{"formula": "orthorhombic LaFeO3(100) on rhombohedral BiFeO3(11-20)", "xc": "r2SCAN+rVV10 with HSE06 band edges", "VBM of the film relative to the substrate [eV]": -0.07, "CBM of the film relative to the substrate [eV]": 0.21}
{"formula": "tetragonal ZnGeAs2(100) on tetragonal ZnSnP2(100), lattice match 2", "xc": "r2SCAN+rVV10 with HSE06 band edges", "remark": "not checked against measurements", "VBM of the film relative to the substrate [eV]": 0.47, "CBM of the film relative to the substrate [eV]": -0.23}
{"formula": "tetragonal CuGaTe2(110) on tetragonal CdSnP2(110)", "xc": "r2SCAN+rVV10 with dielectric-dependent hybrid r2SCAN band edges", "remark": "not checked against measurements", "VBM of the film relative to the substrate [eV]": 0.62, "CBM of the film relative to the substrate [eV]": 0.47}
{"formula": "tetragonal HgCdTe2(001) [zincblende (100)] on rhombohedral NaScO2(10-14)", "xc": "r2SCAN+rVV10 with HSE06 band edges", "VBM of the film relative to the substrate [eV]": 1.99, "CBM of the film relative to the substrate [eV]": -3.36}
{"formula": "cubic Li2Te(111) on monoclinic MnPS3(001)", "xc": "r2SCAN+rVV10 with HSE06 band edges", "VBM of the film relative to the substrate [eV]": 2.24, "CBM of the film relative to the substrate [eV]": 2.17}
{"formula": "tetragonal SnO2(100) on orthorhombic MgSiN2(100)", "xc": "r2SCAN+rVV10 with HSE06 band edges", "VBM of the film relative to the substrate [eV]": -1.03, "CBM of the film relative to the substrate [eV]": -3.77}
{"formula": "P3121 Te(10-10) on Fm-3m NiO(100)", "xc": "r2SCAN+rVV10 with HSE06 band edges", "VBM of the film relative to the substrate [eV]": 1.33, "CBM of the film relative to the substrate [eV]": -2.88}
{"formula": "I-42d MgGeAs2(100) on Fd-3m Ge(100), fit 2", "xc": "r2SCAN+rVV10 with HSE06 band edges", "remark": "this method missed its lab check", "VBM of the film relative to the substrate [eV]": -0.45, "CBM of the film relative to the substrate [eV]": 0.39}